Computed values

Cu₂CdSnO₄ [C2/m], biaxially strained by -1.5% in the (001) plane
functional: r2SCAN
theoretical band gap: 0.51 eV

O3-LiMoO₂
functional: r2SCAN
theoretical band gap: 0.00 eV

rock-salt GaN [Fm-3m], +1.6% uniaxial strain along [111], other dimensions held
functional: HSE06@PBE
theoretical band gap: 1.26 eV
experiment: unstrained GaN (wurtzite, P63mc): band gap = 3.39 eV (298 K)

CrBC [P6̄m2]
functional: r2SCAN
theoretical band gap: 0.00 eV

Zr2Co2PSb [R3m], at 1.5 GPa
functional: GW (G0W0 from PBE)
theoretical band gap: 1.34 eV

ZrSi₂N₄ [Cc]
functional: GFN1-xTB (tight binding)
theoretical band gap: 1.60 eV

GaAlN₂ [P4/mmm]
functional: HSE03
theoretical band gap: 2.26 eV

YLuO₃ [P3m1], biaxially strained by -2% in the (112̄0) plane
functional: HSE06@PBE
theoretical band gap: 6.05 eV